Computed values

PET-OMAD-S (machine-learned potential) run on BaSr2CaSe4 in Cmmm, +1.5% biaxial strain parallel to (010), zero out-of-plane strain finished: E_strained − E_unstrained = 4.474 meV/atom, average in-plane stress (σ_xx + σ_yy)/2 (tensile > 0) = 1.540 GPa
r2SCAN meta-GGA run on Ge2N2O in Cmc21, -2% uniaxial strain along [010] finished: E_strained − E_unstrained = 2.524 meV/atom, uniaxial normal stress (compression negative) = -2.902 GPa